First-principles data

formula & space group & system & functional & remark & electron effective mass [electron masses] \\
\hline
monoclinic lithium tellurite (Li₂TeO₃) & Cc, no. 9 & +0.5% biaxial strain in the (100) plane & LDA & - & 0.87 \\
orthorhombic AlB₃N₄ & Imm2, no. 44 & at 1.5 GPa & GFN1-xTB (tight binding) & - & 0.92 \\
orthorhombic InB₃N₃P & Pmm2, no. 25 & - & r2SCAN+D3(BJ) & - & 0.57 \\
tetragonal Ba₃HfSn₂O₉ & P4/mmm, no. 123 & - & PBE & - & 0.23 \\
monoclinic LiScN₂O₇ & C2, no. 5 & - & PBE & - & 1.28 \\
tetragonal LaBiAl₂O₆ & I4̄2m, no. 121 & +1.5% uniaxial strain along [100] & PBEsol & - & 0.30 \\
trigonal W₂Mo₂Se₇Te & P3m1, no. 156 & -4.5% biaxial strain in the (0001) plane, other dimensions held & PBE+D3(BJ) & - & 0.37 \\
rhombohedral CsS₂O₆ & R3̄m, no. 166 & - & r2SCAN+D4 & - & 0.27 \\
orthorhombic PbSnO₂ & Cmc2₁, no. 36 & at 3 GPa & LDA & doubtful: the k-points may have missed a band edge, or a crossing of bands & 0.22 \\
hexagonal Sc₂InAlO₆ & P6̄m2, no. 187 & - & PBEsol & - & 0.55 \\
hexagonal Lu₂ZrN₂S₂ & P6̄m2, no. 187 & on the lattice of Y2ZrN2S2 & PBE & - & 0.57 \\
MnPSe3 & R-3 & +3% shear strain between [11-20] and [1-100] & LDA & doubtful: the k-points may have missed a band edge, or a crossing of bands & 1.35 \\